Q: What does HSE06 give for C on O's site next to Sn on Hf's site in monoclinic HfO2 [P21/c] (on the O site with 4 Hf neighbours at a mean 2.20 Å, net spin 1 μB at charge -1 and 0 μB at charge -2) (remark: one charge is never the lowest (negative U); such energies were too low in their lab check)?
A: The vertical emission energy for radiative electron capture at charge state -1 is 1.71 eV and the vertical excitation energy from the defect level to the CBM, initial charge state -2 is 3.67 eV.

Task: estimate the HISS result for a defect pair of an In vacancy defect and Sn replacing In in c-In2O3 (6-fold O-coordinated In site (mean distance 2.18 Å) and 6-fold O-coordinated In site (mean distance 2.19 Å), total magnetic moment 1 μB for q = -1 and 0 μB for q = -2, metastable configuration for q = -2) (remark: one charge is never the lowest (negative U); the host also self-traps holes; such values missed their lab check).
Answer: Eem for hole capture at q = -2 (vertical, if radiative) 0.93 eV and optical ionization energy (vertical) for hole detrapping from charge -1 3.43 eV